Calculated properties

r2SCAN+rVV10 gives Re substituting for Ge in GeAs2Te4 (R-3m) (1 in 4) (remark: doubtful: the moment doesn't fit the electron count, so bands are partly filled on this k-mesh) a total magnetization of the cell of 1.294 μB and a highest spin magnetic moment among all atomic sites of 1.164 μB.
HSE03 gives the (010) face of BrCaI2K (P2_1/m, no. 11) (6.9 Å film) (remark: doubtful: it includes the strain energy of another functional's geometry) a surface formation energy of 0.20 J m-2.
DFT (PBEsol) predicts that a neutral Al vacancy in BaAl2Se2Te2 (Cccm) (28-atom cell) has a total magnetization of the cell of 1 μB and a highest spin magnetic moment among all atomic sites of 0.246 μB.
DFT (PBEsol) predicts that Pd_Ag (site 2 of 3) in intermetallic Ag3Cu5 (P4mm, no. 99) (1 in 12) has a DOS near E_F (about ±0.4 eV) of 0.294 states/eV per atom.